crystal, space group, method, result
YRu3Si2, P6/mmm, r2SCAN, V/N 16 Å^3/atom
NaRuGe4, "I4/mcm, tetragonal", r2SCAN, magnetic moment per atom 0.0 μ_B/atom
GeIrS, "P2_1, monoclinic", r2SCAN, D_calc 9.91 g/cm3; cohesive energy 5.20 eV/atom
Ba2ThSb4, "R-3m, rhombohedral", r2SCAN, magnetic moment per atom 0.0 μ_B/atom